Calculated properties

Task: estimate the r²SCAN+rVV10 result for a surface Hf atom (bonded to 6 O, and to C of the adsorbate; 1.9 Å below the adsorbate-free surface's top heavy atom) beside intact adsorbed GaEt3 on hydroxylated monoclinic HfO2(-111), with 2.3 terminal OH and 2.3 bridging OH per nm² (coverage 0.76 per nm²).
Answer: d_min(Hf–O) 2.01 Å, distance from Hf to its farthest bonded O neighbor 2.24 Å and r(Hf_surf–C_ads) 2.90 Å

Q: What does r²SCAN+rVV10 give for a Hf atom (in C6H20Hf2N3O3; bonded to 2 O and 3 N) of the adsorbed product of the step Hf-O-H* + Hf(NMe2)4 → Hf-O-Hf(NMe2)3* + HNMe2 (earlier: HfCl4 binds at O-H and loses Cl as HCl, then H2O replaces the grafted group's Cl with OH, releasing HCl (three times)) on (101)-oriented α-cristobalite SiO2 with a single-silanol surface concentration of 4.9 × 10¹⁴ cm⁻² (coverage 0.61 per nm²) (remark: the product may have lower forms)?
A: The d_min(Hf–O) is 2.01 Å, the distance from Hf to its farthest bonded O neighbor is 2.34 Å, the d_min(Hf–N) is 2.03 Å, the distance from Hf to its farthest bonded N neighbor is 2.14 Å and the height along the surface normal, measured from the adsorbate-free slab's topmost heavy atom is 2.7 Å.